Ba2NH (P-3m1), (11-20) surface, 7.7 Å film by HSE06 → E_surf 0.41 J/m^2
MgCu2Zn4 (0001) (No. 166), 12.4 Å thick by HSE06 → work function Φ 3.83 eV
YPt2Cu2 (I4/mmm), neutral Cu interstitial, 25-atom cell by r2SCAN+SOC → density of states within about 0.4 eV of the Fermi energy 0.368 states/eV per atom
NaHf2VF11 (C2/m) by r²SCAN → maximum atom-resolved spin moment 2.426 μB
Sr3Zn2Sn4, (110) slab, slab thickness of about 9 Å, indexed in the ordered cell, Sn atoms nearest the surface replaced with Ge by HSE06 → density of states within about 0.2 eV of the Fermi energy 0.319 states/eV per atom
Sc4AgZnGa2 (R-3m), La substituting for Sc (8-fold site), 1 in 16 by r²SCAN → substitution energy 0.94 eV
Sr2ZnNBi (010) (No. 11), 6.3 Å thick by PBEsol (remark: doubtful) → electron affinity 3.02 eV
Ba3W2O9 (No. 167), Sb substitutional on W, 1 in every 4 substituted by PBEsol → substitution energy 5.85 eV
B2 ruthenium monosilicide by r²SCAN → lattice parameter a 2.916 Å; vs measured: a = 2.9 Å (α, CsCl type)
Ti2TaSi5Ge (No. 1) by r²SCAN → mass density 6.277 g/cm3, nearest-neighbor distance averaged over all atoms 2.565 Å, lattice parameter a 4.753 Å, b 4.759 Å, c-axis length 6.600 Å, mean interatomic distance between germanium and its 10 nearest neighbouring atoms 2.696 Å
PtCu6 (No. 166) by PBEsol → density of states within about 0.2 eV of the Fermi energy 0.308 states/eV per atom, C11 290.7 GPa, C12 142.2 GPa, C13 111.0 GPa, C33 325.6 GPa, C44 35.14 GPa
Ba2Pd6GaAl (R-3), (11-20) surface, 6.6 Å film by r²SCAN (remark: doubtful: it includes the strain energy of another functional's geometry) → E_surf 1.07 J/m^2
Tl3SeF (010) (No. 11), 8.4 Å thick by r²SCAN → E_surf 0.16 J/m^2
ordered Sn0.3125Ge0.6875 (No. 115), neutral Sn vacancy (site 3 of 3), 32-atom supercell, Sn-rich conditions by AM05 (remark: doubtful: it includes the strain energy of another functional's geometry) → defect formation enthalpy ΔH_f 1.51 eV
CoPt, (001) slab, ~7 Å thick, outermost Pt replaced by Rh by r2SCAN+SOC (remark: doubtful) → density of states within about 0.2 eV of the Fermi energy 1.107 states/eV per atom
titanite-type CaGe2O5 (No. 15) by DD-RSH-CAM → calculated largest spacing between adjacent energy levels near the Fermi level 6.492 eV, calculated energy gap between occupied and unoccupied states 6.492 eV
LaTiPO (P4/nmm) by r2SCAN+SOC → density of states within about 0.4 eV of the Fermi energy 0.458 states/eV per atom
Pt3Se4 (R-3m), I substituting for Se (site 2 of 2), 1 in 16 by rVV10 → substitution energy 0.06 eV
Nb5W3 (No. 123) by HSE06 (remark: doubtful: it includes the strain energy of another functional's geometry) → enthalpy of formation -0.03 eV/atom
Pt4S2Se3Te3, Bi substitutional on Te (site 1 of 3) in a sheet, 1 in every 6 substituted by PET-OMAD-S (machine-learned potential) (remark: doubtful: it includes the strain energy of another functional's geometry) → substitution energy -0.03 eV
CoIrPt4Al8 (No. 12) by r²SCAN → volume 14.9 Å³ per atom
Mg4AgCu (100) (No. 97), 13.0 Å thick by LDA (remark: doubtful: it includes the strain energy of another functional's geometry) → E_surf 1.13 J/m^2
Au4Zn (10-11) (No. 166), 5.0 Å thick by HSE06 (remark: doubtful: it includes the strain energy of another functional's geometry) → E_surf 0.79 J/m^2
iron digermanide (No. 140), Ta substitutional on Ge, 1 in every 16 substituted by PBEsol → density of states within about 0.4 eV of the Fermi energy 0.592 states/eV per atom, spin polarisation near the Fermi level -27.75 %, total spin moment per cell 7.244 μB, maximum atom-resolved spin moment 1.293 μB
IrCoNi2Al4 (100) (No. 107), 10.0 Å thick by HSE06 → density of states within about 0.2 eV of the Fermi energy 0.318 states/eV per atom
YCuOS (No. 129) by r²SCAN → m_e* 0.36 m_e
PdAu2Sn4 (No. 12) by PBEsol → volume 22.6 Å³ per atom
Rb2Au2SeTe (010) (No. 38), 7.0 Å thick by PET-MAD-S 1.6 (machine-learned potential) (remark: doubtful: the cells may differ in a second way, such as a distortion that only some of them made, so their differences needn't come from the stated change) → E_surf 0.18 J/m^2
Sc5Ag4Si (No. 123) by HSE06 → density of states within about 0.4 eV of the Fermi energy 0.600 states/eV per atom
Ba4PdCuZn2 (No. 187) by PET-OMat-S (machine-learned potential) → volume 38.8 Å³ per atom
gamma-trititanium pentoxide (No. 15), Cu substitutional on Ti (site 2 of 2), 1 in every 12 substituted by PET-OMat-S (machine-learned potential) → substitution energy 3.44 eV
TiPtCuAl (110) (No. 216), 4.3 Å thick by mTASK → work function Φ 4.14 eV